When monoclinic CuCo2CrO4 (No. 12) (under biaxial strain of +2.4% in the (001) plane) is calculated with DFT (r2SCAN) (remark: doubtful: the run may have ended in a false, metastable or unconverged electronic or spin state), the magnetic moment is 1.01 μB/atom. We ran PET-OMat-S (machine-learned potential) on rhombohedral InSbSe2 (No. 166) and found that its stiffness matrix element C44 is 27.70 GPa, its VRH Poisson's ratio is 0.327, its speed of sound (longitudinal, polycrystalline) is 3.377 km s⁻¹, its transverse elastic wave velocity in the polycrystal is 1.711 km s⁻¹ and its Debye characteristic temperature from elastic data is 187.8 K.